| formula | system | method | remark | infrared intensity (per cell, summed over both in-plane directions) [km/mol] |
|---|---|---|---|---|
| (101) surface of α-cristobalite SiO$_2$ with 4.9 Q³ silanols/nm² | band of the symmetric C-H stretch of CH3 bonded to Al (one mode per cell) at the reacting site after the step O-SiMe3* + AlMe2(OiPr) → O-AlMe(OiPr)* + SiMe4 (earlier: SiMe3(NMe2) binds at O-H and loses NMe2 as HNMe2), 1.6 nm² cell | DFT (PBEsol) | not checked against measurements; the product may have lower forms; rough, from few k-points | 0.9 |